Calculated properties

[PET-MAD-S 1.6 (machine-learned potential)] orthorhombic Li2KF3 (Immm), -1.6% equibiaxial strain in (010): min. optical phonon freq. at Γ (imag. as negative) = 135.4 cm⁻¹
[PET-OMAD-S (machine-learned potential)] tetragonal InZrSc2 (P4/mmm), -1% equibiaxial strain in (001) (remark: doubtful: it relaxed to a cell whose proportions differ from the given one's by over 8%): min. optical phonon freq. at Γ (imag. as negative) = 94.39 cm⁻¹